Calculated properties

1. MnCo2Zn [Imm2]: r2SCAN meta-GGA avg. Bader vol. (Mn) 11.4 Å^3, avg. Bader vol. (Co) 12.6 Å^3, avg. Bader vol. (Zn) 12.4 Å^3
2. AgBiF4 [I41/amd]: r2SCAN meta-GGA avg. Bader vol. (Ag) 18.9 Å^3, avg. Bader vol. (Bi) 16.7 Å^3, avg. Bader vol. (F) 13.7 Å^3
3. Sc5AuSe4 [No. 87]: r2SCAN meta-GGA avg. Bader vol. (Au) 33.4 Å^3, avg. Bader vol. (Sc) 11.4 Å^3, avg. Bader vol. (Se) 29.3 Å^3
4. RhCuBa2O6 [No. 12]: r2SCAN meta-GGA avg. Bader vol. (Ba) 21.6 Å^3, avg. Bader vol. (Cu) 7.9 Å^3, avg. Bader vol. (Rh) 9.8 Å^3, avg. Bader vol. (O) 12.2 Å^3